DFT results

Formula; Symmetry; Functional; Atomic volume [Å^3/atom]
Ir2CoAl; P4/mmm; r2SCAN meta-GGA; 13.2
Bi2ZnZrO6; Pc; r2SCAN+rVV10; 13.6
Mn4CoGe; P4_2/mmc; r2SCAN meta-GGA; 13.7
Ag2S2O5; C2; r2SCAN+rVV10; 14.3
K2MgNbTe4; I-42m; r2SCAN meta-GGA; 34.6
CuSn2Bi3; P3m1; r2SCAN+rVV10; 28.5
Zr2W3B3; P2_1/m; r2SCAN meta-GGA; 13.1
ThZr3Pt4; Pmm2; r2SCAN meta-GGA; 20.6